DFT results

At the r2SCAN+rVV10//rev-vdW-DF2 level, the surface reaction cyclo[CH2CH2CH2CH2CH2CH2]* → cyclo[CH2CH2CH2CH2CH2CH]* + H* on a CsCl-type RuSi(110) surface terminated by both Ru and Si (remark: not checked against measurements) shows a reaction energy (each species adsorbed separately) of 0.56 eV. According to optB88-vdW//rev-vdW-DF2, the elementary step CH2C* + * → CH2* + C* on W(110) (remark: not checked against measurements) has a reaction energy (each species adsorbed separately) of -0.26 eV. According to r2SCAN+rVV10//rev-vdW-DF2, the surface reaction C2H6_ads → C2H5_ads + H_ads on single-crystal Ru(0001) (remark: not checked against measurements) has a reaction energy (each species adsorbed separately) of -0.44 eV. According to RPBE//rev-vdW-DF2, the reaction BCl* → B* + Cl* on Mo(111) (remark: not checked against measurements) has a reaction energy (each species adsorbed separately) of -0.75 eV. According to optB88-vdW//rev-vdW-DF2, Ta(NH3)Br4* → TaBr4* + NH3* on the N-terminated ε-TaN(10-11) surface (remark: this method puts whole depositions too far uphill) has a reaction energy (each species adsorbed separately) of -0.94 eV. According to HSE06-D3(BJ)//r2SCAN+rVV10, the reaction Cl* + H* → HCl(g) (recombinative desorption) at neighbouring atoms of two dimers in one row (Si-Cl and Si-H) on otherwise clean Si(001)-2×1, with one Sn atom just under the site (2.36 nm² cell) (remark: not checked against measurements) has a reaction energy (to the separated products) of 2.53 eV. According to r2SCAN+rVV10, the reaction [C5H7O2]* + MoOCl4 → Cl* + [C5H7O2]MoOCl3* at a full inhibitor layer of acetylacetone (enol) (bound by Hacac + OH* → C5H7O2* + H2O; 3.6 per nm²) on amorphous Al2O3 with 7.2 OH per nm² (1.11 nm² cell) (remark: not checked against measurements; a product has no bond to the surface, and might desorb; one patch of a glass that a learned potential made; the slab has a lower form) has a reaction energy (from the separated reactants to the adsorbed products) of -1.19 eV. According to r2SCAN+rVV10//rev-vdW-DF2, SiIN(CH3)2* → N(CH3)2* + SiI* on Si-terminated tetragonal MoSi2(112) (remark: not checked against measurements; the surface itself rearranges) has a reaction energy (each species adsorbed separately) of 0.02 eV. According to RPBE//rev-vdW-DF2, COH* dissociation into OH* and C* on the Si/Ti-terminated Ti5Si3(0001) surface (remark: not checked against measurements; the program warned about an electronic state; its magnetic state may differ from rev-vdW-DF2's) has a reaction energy (each species adsorbed separately) of -1.96 eV. At the RPBE//rev-vdW-DF2 level, the decomposition CH2N* → CH2* + N* over Si-terminated IrSi(011), indexed with b < a < c (remark: not checked against measurements) shows a reaction energy (each species adsorbed separately) of 1.09 eV. At the RPBE//r2SCAN+rVV10 level, the reaction Cl* + H* → HCl(g) (recombinative desorption) at the two atoms of the upper terrace's last dimer (Si-Cl and Si-H) on stepped Si(001)-(2×1) (rebonded SB steps, otherwise clean) (in-plane supercell area 4.73 nm²) (remark: not checked against measurements; a structure isn't fully relaxed; its electronic state is in doubt; the steps were kept buckled, though a level form with spins is lower in some methods) shows a reaction energy (to the adsorbed products, before desorption) of 2.34 eV. At the r2SCAN+rVV10//rev-vdW-DF2 level, C2H5(ads) → C2H4(ads) + H(ads) on θ-CuAl2(001) (Al termination, O precoverage 10.9 nm⁻²) (slab cell with a surface area of 1.46 nm²) (remark: not checked against measurements; the surface itself rearranges; an adsorbed state may be short-lived; the layer rearranges into a higher form than its reference, and a lower one may exist; the layer has a lower arrangement that the search missed; may include a further rebuilding of the surface) shows a reaction energy (each species adsorbed separately) of 0.31 eV. At the r2SCAN on r2SCAN+rVV10 geometries level, the reaction Al-O + H2O → Al-OH + H-O of one molecule with one Al-O bond in a-Al3O3N (minimum encountered when sampling such bonds) (remark: the same calculation in r2SCAN+rVV10 missed its lab check on reaction energies; a learned potential made the glass; the search is unsure in glasses with a metal) shows a reaction energy (from the free gas and the empty glass, negative if favourable) of -0.79 eV. According to r2SCAN+rVV10//rev-vdW-DF2, the reaction Ni(dmap)2* + H* → Ni(dmap)* + Hdmap* on Al/Ni-terminated NiAl(110) (Hdmap: 1-dimethylamino-2-propanol, dmap: 1-dimethylamino-2-propoxide) (remark: this method puts whole depositions too far uphill) has a reaction energy (each species adsorbed separately) of -0.05 eV. According to r2SCAN on r2SCAN+rVV10 geometries, the reaction Si-CH3 + H2O → Si-OH + CH4 of one molecule with one Si-CH3 bond in a-SiC:H with 42 at.% H (modeled as Si40C44H60) (at one 1.88 Å bond picked for a low transition state, with the attacked Si bonded to 2 C and 2 Si, and the leaving C to 3 H and 1 Si at angles of 108°, 109° and 114° to the bond) (remark: the same calculation in r2SCAN+rVV10 missed its lab check on reaction energies; the glass is a bond-switching model) has a reaction energy (from the free gas and the empty glass, with the by-product removed to the gas, negative if favourable) of -1.37 eV. According to r2SCAN+rVV10//rev-vdW-DF2, the reaction HfCl* → Hf* + Cl* on Si-terminated HfSi(210) (axes b < c < a) (remark: this method puts whole depositions too far uphill) has a reaction energy (each species adsorbed separately) of 1.14 eV. At the rev-vdW-DF2//r2SCAN+rVV10 level, the reaction [C11H19O2]* + HfCl4 → Cl* + [C11H19O2]HfCl3 at a full inhibitor layer of 2,2,6,6-tetramethyl-3,5-heptanedione (enol) (bound by Hthd + OH* → C11H19O2* + H2O; 1.4 per nm²) on amorphous SiO2 surface with an OH density of 4.1 nm⁻² (in-plane cell area 1.45 nm²) (remark: not checked against measurements; one patch of a glass that a learned potential made; the reference layer relaxed to a lower form; the slab has a lower form) shows a reaction energy (from the separated reactants to the adsorbed products) of -0.07 eV and a reaction energy (from the separated reactants to the separated products) of -0.07 eV. At the r2SCAN+rVV10//rev-vdW-DF2 level, the elementary step WOF2* + * → WF2* + O* on tetragonal WSi2(112) with Si termination (remark: this method puts whole depositions too far uphill; the surface itself rearranges) shows a reaction energy (each species adsorbed separately) of -0.23 eV. According to r2SCAN+rVV10//rev-vdW-DF2, the reaction CH3C* → CH3* + C* on Al-terminated γ-TiAl(110) (remark: not checked against measurements; the slab's lower magnetic state isn't used) has a reaction energy (each species adsorbed separately) of 0.38 eV. According to rev-vdW-DF2, loss of one I atom from adsorbed SiI2N(CH3)2 to the surface, forming SiIN(CH3)2* and I*, on Si-terminated NbSi2(10-12) (remark: not checked against measurements) has a reaction energy (each species adsorbed separately) of -0.77 eV. According to r2SCAN+rVV10, the reaction Si-N + NH3 → Si-NH2 + H-N of one molecule with one Si-N bond in a-Si4O5N2 (minimum encountered when sampling such bonds) (remark: this method missed its lab check on reaction energies; a learned potential made the glass) has a reaction energy (from the free gas and the empty glass, negative if favourable) of -1.88 eV. At the RPBE//rev-vdW-DF2 level, the dissociation of SiCl3N(C(CH3)(NCH(CH3)2))(CH(CH3)2)* into SiCl2N(C(CH3)(NCH(CH3)2))(CH(CH3)2)* and Cl* on the Si-terminated NiSi2(111) surface (remark: not checked against measurements; a lower, chelated state may have been missed) shows a reaction energy (each species adsorbed separately) of -0.46 eV. According to RPBE//r2SCAN+rVV10, the etch step *GaCl2 + *N + HF(g) + HF(g) → *GaCl2-F + *N-H + HF(g) (HF splitting its H-F bond over GaCl2 and N, with a second HF as the proton's relay) on GaN(0001), with three Cl for every four top Ga atoms (1.05 nm² slab cell) (remark: not checked against measurements; other bonds change too; the polar slab has an unscreened field; the product isn't quite the equation's) has a reaction energy (from the separated reactants to the separated products) of 1.51 eV and a reaction energy (from the separated reactants to the adsorbed products, before desorption) of 1.89 eV. According to HSE06-D3(BJ)//r2SCAN+rVV10, the reaction Zn (adatom) + Ga (top layer) → Zn (top layer) + Ga (adatom) (an adatom's exchange into the top layer) on clean GaP(110) surface (in-plane supercell area 1.25 nm²) (remark: not checked against measurements) has a reaction energy of 0.19 eV and a reaction energy (to the product, at the best site found) of -0.26 eV.